Simulation summary

tetragonal copper dialuminide (I4/mcm), randomly distributed substitutional P on Al sites, c = 11.9/100 per lattice site, or 18% relative to Al sites only, static ions, directional average by r2SCAN + Kubo-Greenwood on PBEsol geometries (remark: many defects may have changed form on relaxing; not fully relaxed) => residual resistivity 67.3 μΩ cm, residual resistivity per defect concentration 5.7 μΩ cm per % of sites
cubic cobalt disilicide (Fm$\bar{3}$m), randomly distributed substitutional Ag on Co sites, c = 2.9/100 per lattice site, or 9% relative to Co sites only, static ions, directional average by LDA + Kubo-Greenwood on PBEsol geometries (remark: the extrapolation to zero broadening is over 20% unsure) => residual resistivity 8.4 μΩ cm, residual resistivity per defect concentration 2.9 μΩ cm per % of sites
hexagonal elemental ruthenium (P6$_{3}$/mmc), randomly distributed substitutional Re on Ru sites, defect-to-lattice-site ratio 6.2:100, frozen ions, orientationally averaged by PBEsol + Kubo-Greenwood => residual resistivity 3.5 μΩ cm, residual resistivity per defect concentration 0.56 μΩ cm per % of sites
cubic molybdenum (Im$\bar{3}$m), randomly distributed substitutional Ta on Mo sites, defect-to-lattice-site ratio 6.0:100, frozen ions, orientationally averaged by r2SCAN + Kubo-Greenwood on PBEsol geometries (remark: spin-orbit coupling, which is left out, would probably raise it) => residual resistivity 2.6 μΩ cm, residual resistivity per defect concentration 0.43 μΩ cm per % of sites
orthorhombic titanium disilicide (Fddd), randomly distributed substitutional Co on Ti sites, c = 11.9/100 per lattice site, or 36% relative to Ti sites only, static ions, directional average by PBEsol + Kubo-Greenwood => residual resistivity 222 μΩ cm, residual resistivity per defect concentration 19 μΩ cm per % of sites
cubic wolfram (Im$\bar{3}$m), randomly distributed substitutional Ta on W sites, defect-to-lattice-site ratio 12.0:100, frozen ions, orientationally averaged by LDA + Kubo-Greenwood on PBEsol geometries (remark: the extrapolation to zero broadening is over 20% unsure; spin-orbit coupling, which is left out, would probably raise it) => residual resistivity 4.1 μΩ cm, residual resistivity per defect concentration 0.34 μΩ cm per % of sites
cubic elemental rhodium (Fm$\bar{3}$m), randomly distributed substitutional As on Rh sites, defect-to-lattice-site ratio 2.9:100, frozen ions, orientationally averaged by LDA + Kubo-Greenwood on PBEsol geometries => residual resistivity 11.5 μΩ cm, residual resistivity per defect concentration 4.0 μΩ cm per % of sites
cubic iridium (Fm$\bar{3}$m), randomly distributed substitutional Ag on Ir sites, defect-to-lattice-site ratio 2.9:100, frozen ions, orientationally averaged by LDA + Kubo-Greenwood on PBEsol geometries => residual resistivity 9.1 μΩ cm, residual resistivity per defect concentration 3.2 μΩ cm per % of sites